DFT results

compound  space group  system  functional  magnetic moment per atom [μB/atom]
trigonal MnMg2I6  P-31m, trigonal  nanosheet, 1-layer-thick film  LDA+U  0.56
HoOF  R-3m  (10-11) surface, 9.7 Å film  HSE06  1.33